formula, system, method, remark, result
adsorbed SiH3 on Rh(111) with preadsorbed Cl at 6.0 atoms/nm², periodic surface cell of 1.01 square nanometres, rev-vdW-DF2, this method missed its lab check on clean surfaces; a bond is so stretched that an adsorbate may be little more than its pieces; an adsorbed state may be short-lived, formation energy (against SiH4(g) and H2(g)) -1.74 eV
alpha-quartz silicon dioxide, "V_O–C_Si complex, charge +1, spin 1/2, about C1 symmetry, nucleus: O with 1 C at 1.28 Å and 1 Si at 1.71 Å, 3.62 Å from the atom with the most spin", HSE06 hybrid DFT, this charge is never the stable one, principal ¹⁷O hyperfine value (smallest in size) -4.57 MHz; principal ¹⁷O hyperfine value (middle in size) -4.60 MHz; principal ¹⁷O hyperfine value (largest in size) -8.01 MHz; core-polarization part of the isotropic ¹⁷O hyperfine coupling 0.61 MHz
gaseous Te(NMe2)(OH), name: (dimethylamido)(hydroxo)tellurium, B2GP-PLYP-D3(BJ)//ωB97X-D3(BJ), not checked against measurements, vertical ionization energy 8.10 eV; adiabatic ionization energy 7.47 eV; adiabatic electron affinity 0.67 eV; anion vertical detachment energy 1.87 eV
the aqueous cleavage of the Si-O bond of Si(OSiH3)F2-OSiH3 (a cluster model of SiO2) by OH⁻, "3 further explicit waters, etchant at 1 mol/L, associative path", r2SCAN-D4/SMD//B3LYP-D4, this method missed its lab check; the change with temperature is unreliable, "log10 of the Eyring rate per bond in s⁻¹ (80 °C, 1 mol/L of etchant) 4.3"
amorphous In-Zn-O with In:Zn = 1:5, "In atom (neighbours O at 2.08, 2.10, 2.14, 2.16 and 2.25 Å; nearest metal In at 3.16 Å; 2.79 Å from the defect) at interstitial H (charge +1; as a hydroxyl; nearest metals Zn at 2.4 Å, In at 2.8 Å, Zn at 2.8 Å, Zn at 2.8 Å and In at 2.9 Å)", HSE06 on r2SCAN geometries, "such values missed their lab check, which had only other elements; a learned potential made the glass; includes a lasting rearrangement of the glass", quadrupole coupling C_Q of ¹¹⁵In -236 MHz; field-gradient asymmetry η 0.30
"one Ti atom on free-standing monolayer 1H-NbS2 with two S vacancies, one in each face and as close as they can be", -, rev-vdW-DF2, the same calculation in r2SCAN+rVV10 missed its lab check; a lower state that displaces an atom of the sheet isn't counted, "binding energy (at its deepest site, against the free atom, positive if bound) 6.25 eV; energy relative to bulk Ti (at its deepest site) -0.87 eV; energy relative to an adatom on the pristine sheet (at its deepest site) 0.80 eV"
4H-SiC(000-1) with single-bilayer steps and hydrogen passivation everywhere but the reaction site, "reaction Cl* + H* → HCl(g) (recombinative desorption) at an atom of a step's edge and a top atom bonded to it (Si-Cl and C-H), 2.62 nm² simulation cell", ωB97M-V//r2SCAN+rVV10, not checked against measurements, "reaction energy (to the separated products) 4.06 eV; reaction energy (to the adsorbed products, before desorption) 3.71 eV; desorption energy of the gaseous product 0.35 eV"
"N(CH3)2(ads) on Al3Sc(111), mixed Al–Sc termination", periodic surface cell of 1.16 square nanometres, rev-vdW-DF2, "not checked against measurements; the surface itself rearranges; at best metastable in rev-vdW-DF2; may be far too high, as forms that rebuild the surface were set aside", "mean formation energy per adsorbate (6.9 per nm², against CH4(g), NH3(g) and H2(g)) 1.85 eV"
amorphous Si3N4 with 4.3 NH2 and 4.3 NH per nm², "reaction N-H* + MoO2Cl2 → N-MoO2Cl* + HCl at a full inhibitor layer of 2,2,6,6-tetramethyl-3,5-heptanedione (enol) (bound by Hthd + NH2* → C11H19O2* + NH3; 1.7 per nm²), less one molecule per cell,, 1.16 nm² cell", rev-vdW-DF2//r2SCAN+rVV10, not checked against measurements; its edge-sharing tetrahedra may be unusually reactive; one patch of a glass that a learned potential made; the reference layer relaxed to a lower form; the slab has a lower form, transition-state energy (relative to the separated reactants) 0.09 eV; activation barrier (from the adsorbed state) 1.01 eV; reaction energy (from the separated reactants to the adsorbed products) -0.25 eV; reaction energy (from the separated reactants to the separated products) 0.12 eV
dissociation of SiH3N(C(CH3)(NCH3))(CH3)* into SiH2N(C(CH3)(NCH3))(CH3)* and H* on Cu(111), -, r2SCAN+rVV10//rev-vdW-DF2, not checked against measurements, reaction energy (each species adsorbed separately) -0.60 eV
gas-phase ion-pair formation e⁻ + GaMe3(AsH3) → GaMe3⁻ + AsH3⁺ + e⁻, -, B2GP-PLYP-D3(BJ)//ωB97X-D3(BJ), not checked against measurements, thermochemical threshold energy at 0 K 10.13 eV
m-hafnium dioxide, "H_i–Al_Hf complex, charge -1, spin 1/2, about C1 symmetry, nucleus: O with 4 Hf at 2.13 to 2.24 Å, 3.87 Å from the atom with the most spin", r2SCAN on HSE06 geometries, this charge is never the stable one, quadrupole coupling eQVzz/h of ¹⁷O -0.82 MHz; net spin on the atom (in its Voronoi cell) 0.044 electrons